Simulation summary

Pb2Si3Ge (P-6m2) by DFT-PBE -> E_form 0.4 eV atom⁻¹
GeSn3O8 (Pmmm) by DFT-PBE -> E_form -1.6 eV atom⁻¹
monoclinic Zn2CdMgO4 (Pm, #6) by DFT (r2SCAN) (remark: doubtful: it includes the strain energy of another functional's geometry) -> E_form -1.8 eV atom⁻¹
1T-PtSe2, sheet, number of layers: 1 by DFT-PBEsol (remark: doubtful: it includes the strain energy of another functional's geometry) -> E_form -0.3 eV atom⁻¹
orthorhombic NbTaO5 (Pmc2_1, #26) by rSCAN (remark: doubtful: it includes the strain energy of another functional's geometry) -> E_form -3.0 eV atom⁻¹
wurtzite AlAs by DFT (r2SCAN) (remark: doubtful: it includes the strain energy of another functional's geometry) -> E_form -0.6 eV atom⁻¹ [measured: AlAs (F-43m): formation enthalpy = -28 kcal/mol]
monoclinic Mg2Li4SiGeO8 (Pm, #6) by SevenNet-0 (machine-learned potential) -> E_form -2.4 eV atom⁻¹
MnRh2O4 (Fd-3m) by DFT-PBE (remark: not the ground state) -> E_form -1.0 eV atom⁻¹
Pt2GeSi (Pmn21) by PET-OMat-S (machine-learned potential) -> E_form -0.6 eV atom⁻¹
Fe2GeSi (P21) by MACE-MPA-0 (machine-learned potential) -> E_form -0.3 eV atom⁻¹
matlockite (PbFCl) (P4/nmm, #129) by DFT (LDA) (remark: doubtful: it includes the strain energy of another functional's geometry) -> E_form -2.0 eV atom⁻¹ [measured: formation enthalpy = -534.7 kJ/mol, or -1.847 eV/atom (298 K)]
rhombohedral BiLi2SbO6 (R3, #146) by SevenNet-l3i5 (machine-learned potential) -> E_form -1.4 eV atom⁻¹
tetragonal GeHf2SnO8 (P-4m2, #115) by revTPSS (remark: doubtful: it includes the strain energy of another functional's geometry) -> E_form -2.3 eV atom⁻¹
rhombohedral In2PSb (R3m, #160) by PBE+D3 (remark: doubtful: it includes the strain energy of another functional's geometry) -> E_form -0.1 eV atom⁻¹
monoclinic Ga5P4As (Cm, #8) by DFT-PBEsol -> E_form -0.4 eV atom⁻¹
ilmenite SnZnO3 by DFT-PBEsol (remark: doubtful: it includes the strain energy of another functional's geometry) -> E_form -1.6 eV atom⁻¹